Calculated properties

We ran rev-vdW-DF2 on Mo(C2H4)Cl3* on Mo(110) (remark: this method missed its lab check) and found that its E_f (vs. Mo(s), CH4(g), HCl(g), H2(g)) is -3.80 eV.
We ran rev-vdW-DF2 on Rh(cod)Cp adsorbed on Rh(111) precovered with 5.1 H per nm² (1.57 nm² cell, cod: 1,5-cyclooctadiene) (remark: this method missed its lab check on clean surfaces) and found that its formation energy (against Rh(cod)Cp(g)) is -1.48 eV and its coverage-induced change in adsorption energy from the clean surface (positive if weaker) is 0.06 eV.
When adsorbed OH on Al/Co-terminated CoAl(110) is calculated with r2SCAN+rVV10//rev-vdW-DF2 (remark: the same calculation in rev-vdW-DF2 missed its lab check; the slab's lower magnetic state isn't used), the E_form using H2O gas and H2 gas as references is -1.08 eV.
We ran RPBE//rev-vdW-DF2 on adsorbed CHNH on Al/Rh-terminated RhAl(110) (remark: the same calculation in rev-vdW-DF2 missed its lab check) and found that its formation energy taking CH4(g), NH3(g) and H2(g) as reference states is 2.06 eV.
We ran RPBE//rev-vdW-DF2 on AlH(Me-amd) adsorbed on Al-terminated θ-CuAl2(001) (Me-amd: N,N'-dimethylacetamidinate) (remark: the same calculation in rev-vdW-DF2 missed its lab check) and found that its E_f (vs. Al(s), CH4(g), NH3(g), H2(g)) is 4.53 eV.
When interstitial O near a-SiO2 on a-InGaZnO4, model 2 (1.1 Å into the amorphous InGaZnO4 from interface 2, bonded to 2 In + 1 Zn at charge +2, bonded to 2 In + 1 Zn at charge -2, Fermi level at the VBM of amorphous InGaZnO4, against O2 molecules) is calculated with HISS (remark: one site in one model; the defect moves or rebonds away from this site; not checked against measurements), the formation energy of the defect with charge q = +2 is -2.05 eV, the formation energy of the defect with charge q = +1 is -1.15 eV and the formation energy of the defect with charge q = 0 is 0.52 eV.
We ran r2SCAN+rVV10//rev-vdW-DF2 on NbH3Cp adsorbed on Si-terminated NbSi2(10-12) (remark: the same calculation in rev-vdW-DF2 missed its lab check; the surface itself rearranges) and found that its formation energy referenced to solid Nb and gas-phase CH4 and H2 is 3.16 eV.
We ran rev-vdW-DF2 on CH3C(CH)CH3* on Ni(111) (remark: this method missed its lab check) and found that its E_form using CH4 gas and H2 gas as references is 2.70 eV.
We ran RPBE//rev-vdW-DF2 on adsorbed CH2C(C)NC on Co/Si-terminated CoSi(100) (remark: the same calculation in rev-vdW-DF2 missed its lab check) and found that its formation energy taking CH4(g), NH3(g) and H2(g) as reference states is 7.70 eV.
We ran rev-vdW-DF2 on CH3CH2C* on Ru(0001) (remark: this method missed its lab check) and found that its E_form using CH4 gas and H2 gas as references is 1.32 eV.
We ran HISS on interstitial molecular O2 in amorphous In-Ga-Zn-O with In:Ga:Zn of 2:1:1 (at a site beside a void where it rests at charge 0 as a triplet O2 molecule, with O bonded to In at 2.61 Å, and O bonded to Zn at 2.30 Å, Fermi level at the conduction band minimum, against O2 gas) (remark: a learned potential made the glass; not checked against measurements, and a related check on crystals missed; without dispersion; one site in one model; includes a lasting rearrangement of the glass) and found that its formation energy at charge -1 is 0.09 eV and its formation energy at charge -2 is -0.94 eV.
When O-site F in amorphous Ga-Zn mixed oxide ([Ga]:[Zn] = 2:1) (at an O site originally bonded to Ga at 1.85 Å, Ga at 1.90 Å, Ga at 1.90 Å, Fermi level at the conduction band minimum, against ½F2 and ½O2) is calculated with HISS (remark: a learned potential made the glass; not checked against measurements; one site in one model), the formation energy at charge +1 is 0.57 eV and the formation energy at charge -1 is 0.07 eV.